DFT results

LuAuGe (F-43m) was studied in r2SCAN meta-GGA, where its formation energy per atom equals -0.78 eV per atom.

Within DFT (PBE), LaPtP (P63/mmc) is found to have a formation energy per atom of -1.40 eV per atom.

Within r²SCAN+D4, BrClH6Si2 (P-1, #2) is found to have a formation energy per atom of -0.31 eV per atom.

Ba2CaWO6 (barium calcium tungstate) (R-3, #148) was studied in r2SCAN meta-GGA, where its formation energy per atom equals -3.07 eV per atom.

Cs2F6Th (Fm-3m, #225) was studied in r²SCAN+rVV10, where its formation energy per atom equals -3.73 eV per atom.

Within r2SCAN meta-GGA, B2O3 (Pbcn) (no spin) is found to have a formation energy per atom of -2.52 eV per atom. Measurements on B2O3 (amorphous) find a formation enthalpy of -297.6 kcal/mol (298 K, glass).

Li2O13V5 (P1, #1) was studied in r²SCAN+U, where its formation energy per atom equals -2.32 eV per atom.

TlBi2O4Br (P4/nbm) was studied in r²SCAN+rVV10, where its formation energy per atom equals -1.20 eV per atom.

Within r²SCANh, KLa2NbO6 (P21/c, #14) is found to have a formation energy per atom of -3.23 eV per atom.

KInF4 (potassium tetrafluoroindate) (Cmc21, #36) was studied in r2SCAN meta-GGA, where its formation energy per atom equals -2.92 eV per atom.

Ca2O6TiV (P21/c, #14) was studied in r²SCAN+U, where its formation energy per atom equals -3.20 eV per atom.

Within r²SCAN+U, Mn3(BO3)2 (manganese orthoborate) (R3c, #161) is found to have a formation energy per atom of -2.33 eV per atom.

BPV2 (P63/mmc, #194) was studied in r2SCAN meta-GGA, where its formation energy per atom equals -0.75 eV per atom.

Within r2SCAN meta-GGA, Mg2MnNa3Se6 (C2/m, #12) is found to have a formation energy per atom of -1.11 eV per atom.

Within r²SCAN+rVV10, FeNbO4 (Pnc2) is found to have a formation energy per atom of -2.43 eV per atom.

Within r²SCAN+rVV10, CuRb2Sb (Cmcm, #63) is found to have a formation energy per atom of -0.38 eV per atom.